* Zn₄CdSe₂Te₃ (Cm), antimony at the tellurium position (SbTe) (next to 3 Cd and 1 Zn), 1 of 9 replaced: r²SCAN lattice parameter a 7.322 Å, cell parameter along the b axis 4.231 Å, c 17.78 Å, average bond length at the dopant site (4 nearest neighbors) 2.688 Å, relative variation of the volume per atom -0.390 %
* B11 AgTi, (1 0 1) face, 10.8 Å slab: MACE-MPA-0 (machine-learned potential) surface energy per unit area 1.48 J m-2
* Al₂RhIr (Fm-3m), (1 1 0) face, 8.4 Å slab: BEEF-vdW calculated electronic band gap 0.00 eV
* SnZnCu₂S₄ (P-42c): SCAN+rVV10 calculated largest E_g near the Fermi energy 0.379 eV, calculated HOMO-LUMO energy gap ΔE_HL 0.379 eV
* ZnPt₅Sc₂, (100)-cut slab, ca. 8 Å thick, in the ordered crystal's own setting: GGA-PBEsol lattice parameter a 3.999 Å, cell parameter along the b axis 11.04 Å, mean nearest-neighbour (NN) spacing 2.620 Å, separation of the outermost nuclei along the surface normal 7.612 Å
* AgIrMoW (Pmm2), (0 1 0) face, 15.7 Å slab: v2-sregTM calculated electronic band gap 0.00 eV
* PtYbSb (F-43m), neutral platinum-on-ytterbium antisite defect (PtYb), 24 atoms per supercell, pure elements as reference: PET-OMat-S (machine-learned potential) formation energy 4.27 eV
* LiSb₃O₄Cl₂ (Amm2): HISS calculated minimum direct band gap 3.938 eV
* Ni₃Mg₅O₈ (R-3m), neutral nickel-on-magnesium antisite defect (NiMg) (site 1 of 3), 32 atoms per supercell, pure elements as reference: HSE (remark: doubtful: it includes the strain energy of another functional's geometry) formation energy 2.67 eV
* Li2ZnGeS4 (Pc), Bi substituting for Ge, 1 in 4: r²SCAN calculated largest E_g near the Fermi energy 1.716 eV, calculated HOMO-LUMO energy gap ΔE_HL 0.461 eV; vs experiment: undoped Li2ZnGeS4 (β, monoclinic, Pc): band gap = 3.49 eV
* fluorite-type Al₂Pt, indium at the platinum position (InPt), 1 of 16 replaced: r2SCAN+SOC (remark: doubtful) energy of substitution 3.10 eV
* ordered CsCl₀.₇₅Br₀.₂₅ (I4/mmm): GGA-PBEsol (remark: doubtful) hole effective mass m_h* harmonically averaged over directions 1.417 m₀
* Sn₃MgO₄ (C2/m), 2D sheet, 2 ML: HSE06+D3 calculated electronic band gap 2.24 eV
* Al₂Se₂S₃ (C2/m): rev-vdW-DF2 effective mass of electrons 0.27 m₀
* Al₃GaN₃P (Cm), neutral vacant gallium site (VGa) (next to 4 N), 32 atoms per supercell, pure elements as reference: GGA-PBEsol formation energy 5.65 eV
* VHfO₄ (P2/c), neutral hafnium-on-vanadium antisite defect (Hf_{V}), 24-atom simulation cell: r2SCAN+D3(BJ) total magnetic moment per cell 3 Bohr magnetons, max. atomic spin moment m_s 0.836 Bohr magnetons
* Sn₅Ag (Cmmm): WC calculated electronic band gap 0.00 eV
* FeNiCu2 (P4mm), (110) surface, 5.3 Å film: PET-OMat-S (machine-learned potential) surface energy per unit area 1.99 J m-2
* Al₄Ga₃CuCa₂ (P-4m2), neutral gallium-on-aluminum antisite defect (GaAl) (site 1 of 3), 30 atoms per supercell, pure elements as reference: GGA-PBEsol formation energy -0.02 eV
* MnLi₂TeO₆ (R3), phosphorus at the oxygen position (PO) (site 2 of 2), 8.33% P-doped: r²SCAN average bond length at the dopant site (4 nearest neighbors) 2.213 Å, relative variation of the volume per atom 12.34 %
* BiSnAu₃Sb (Cmcm): r2SCAN+SOC (remark: doubtful: it includes the strain energy of another functional's geometry) mixing energy relative to Au₃SnSb₂ and Au₃SnBi₂ in the I4/mmm structure 3.922 meV per atom
* AlGa₂As₃ (C222₁), indium at the gallium position (InGa) (site 1 of 2), 1 of 8 replaced: vdW-DF2 calculated largest E_g near the Fermi energy 0.746 eV, calculated HOMO-LUMO energy gap ΔE_HL 0.746 eV
* Ru2CoNi3 (P3m1), (11-20) surface, 3.9 Å film: PBEsol+SOC mean density of states in a window of roughly ±0.2 eV centred on E_F 1.603 states/eV per atom, max. atomic spin moment m_s 1.779 Bohr magnetons, highest atom-resolved orbital moment m_L in absolute value 0.087 Bohr magnetons
* Y3AlC (Pm-3m): r²SCAN lattice parameter a 4.888 Å; vs experiment: a = 4.89 Å (perovskite)
* BiAg₃Rb₂CsSb (R3m): HSE calculated electronic band gap 1.73 eV
* Cd2ZnSeTe2 (Cm), P substituting for Se, 1 in 6: r²SCAN energy of substitution 1.95 eV
* Nb3V2N5 (P-6m2), O substituting for N (next to 3 Nb and 3 V), 1 in 20: rMS-RPBEl (remark: doubtful: it includes the strain energy of another functional's geometry) energy of substitution -1.37 eV
* SnSe₅ (C2/m), 2D sheet, 2 ML: r2SCAN+D3(BJ) ionization potential 5.98 eV
* LiH₃NI (P2₁), silver at the lithium position (AgLi), 1 of 12 replaced: r2SCANh calculated largest E_g near the Fermi energy 4.785 eV, calculated HOMO-LUMO energy gap ΔE_HL 4.785 eV
* Co₃WTi₂Ge₃ (Amm2), (0 1 0) face, 10.5 Å slab: GGA-PBEsol magnetization M 0.15 Bohr magnetons per atom
* Sn₃Sc₁₀Sb₃ (P31m), aluminum at the antimony position (AlSb), 1 of 9 replaced: GGA-PBEsol mean density of states in a window of roughly ±0.4 eV centred on E_F 0.822 states/eV per atom
* ordered In₃Se₀.₇₅S₀.₂₅ (R-3m): GGA-PBEsol bulk modulus B_0 41 GPa